{"compound": "Ta2MoS4Te2", "space_group": "P3m1", "method": "rev-vdW-DF2", "average DOS within approximately ±0.2 eV of the Fermi level [states/eV per atom]": 0.686}
{"compound": "Ga2S2Te", "space_group": "R-3m", "system": "biaxially strained by -1% in the (0001) plane", "method": "r2SCAN+D3(BJ)", "average DOS within approximately ±0.2 eV of the Fermi level [states/eV per atom]": 0.216, "strain energy [meV atom⁻¹]": 2.290, "mean in-plane stress (negative in compression) [GPa]": -1.685}
{"compound": "Mn8Ga", "space_group": "I4/mmm", "method": "r2SCAN meta-GGA", "remark": "doubtful: a missing or small moment may come from starting with too little spin, or none", "average DOS within approximately ±0.2 eV of the Fermi level [states/eV per atom]": 1.009}
{"compound": "MoNi2Ag", "space_group": "P4/mmm", "method": "LAK", "average DOS within approximately ±0.2 eV of the Fermi level [states/eV per atom]": 0.661, "average Fermi velocity [10⁵ m/s]": 4.338}
{"compound": "Hf2PdNi3Al2", "space_group": "P3m1", "system": "-1.5% uniaxial strain along [11-20]", "method": "AM05", "average DOS within approximately ±0.2 eV of the Fermi level [states/eV per atom]": 0.591}
{"compound": "TiSnS2Se2", "space_group": "C2/m", "method": "HSE06 hybrid DFT", "average DOS within approximately ±0.2 eV of the Fermi level [states/eV per atom]": 0.108}
{"compound": "Ti2MnRu3", "space_group": "P4/mmm", "method": "WC", "average DOS within approximately ±0.2 eV of the Fermi level [states/eV per atom]": 0.758, "spin polarisation of the electronic states near the Fermi level [%]": 67.23, "largest local spin magnetic moment μ_spin [μB]": 2.945}
{"compound": "BaNi3", "space_group": "R-3m", "system": "+3% biaxial strain in the (0001) plane, other dimensions held", "method": "DFT (PBEsol)", "average DOS within approximately ±0.2 eV of the Fermi level [states/eV per atom]": 1.085, "average Fermi velocity [10⁵ m/s]": 2.418, "strain energy [meV atom⁻¹]": 25.80, "mean in-plane stress (negative in compression) [GPa]": 6.917}